## ordered NaI0.75Br0.25 [Pm-3m, No. 221]
DD-RSH-CAM with spin-orbit coupling results
computed E_g^dir − E_g (DD-RSH-CAM): 0.00 eV